Computed values

| crystal | space group | system | method | remark | result |
|---|---|---|---|---|---|
| Sr3FeN3 | P63/m | at the lattice parameters of Ba3FeN3 | DFT (PBEsol) | doubtful | N(E) within ~0.4 eV of EF 0.260 states/eV per atom |
| Ti5HfCN5 | Cm | ε = +1% along [100], all other strain components zero | DFT (PBE) | - | N(E) within ~0.4 eV of EF 0.369 states/eV per atom; total energy per atom referenced to zero strain 1.509 meV/atom; uniaxial tensile stress (negative in compression) 4.979 GPa |
| ZrMoSi4 | P2 | - | optB88-vdW | - | N(E) within ~0.4 eV of EF 0.287 states/eV per atom |
| Ti2CN | Pmm2 | - | DFT (PBEsol) | - | N(E) within ~0.4 eV of EF 0.307 states/eV per atom; ΔE vs. Pmmm order -10.80 meV/atom |
| CoAg2Al | P3m1 | without spin polarization | DFT (PBE) | - | N(E) within ~0.4 eV of EF 0.761 states/eV per atom; E − E(FM start) 67.61 meV per Co atom |
| Ag2Li4BiSb | P4/nmm | +1% strain applied along the [100] axis | WC | - | N(E) within ~0.4 eV of EF 0.178 states/eV per atom |
| MnPdNi2 | Pmmm | at the lattice parameters of MnFeNi2 | DFT (PBEsol) | - | N(E) within ~0.4 eV of EF 1.117 states/eV per atom; largest on-site spin moment 2.752 μ_B |
| Hf2TiN3 | C2/m | ordered variant in C2/m | WC | - | N(E) within ~0.4 eV of EF 0.362 states/eV per atom |
| W3VS8 | P-6m2 | - | PBE+D3(BJ) | - | N(E) within ~0.4 eV of EF 0.153 states/eV per atom; spin polarisation in the vicinity of the Fermi level -23.58 %; largest on-site spin moment 0.719 μ_B |
| HfZr3Nb2N6 | P3m1 | +1% (0001) biaxial strain, out-of-plane dimension fixed | DFT (PBEsol) | - | N(E) within ~0.4 eV of EF 0.381 states/eV per atom; average in-plane stress (σxx + σyy)/2 (tensile > 0) 6.324 GPa |
| TiWCN | P3 | at 10 gigapascals | PW91 | - | N(E) within ~0.4 eV of EF 0.344 states/eV per atom |
| Si8Ge7C | F-43m | +2% isotropic strain within the (001) plane | DFT-LDA | - | N(E) within ~0.4 eV of EF 0.109 states/eV per atom; total energy per atom referenced to zero strain 7.666 meV/atom; average in-plane stress (σxx + σyy)/2 (tensile > 0) 3.146 GPa |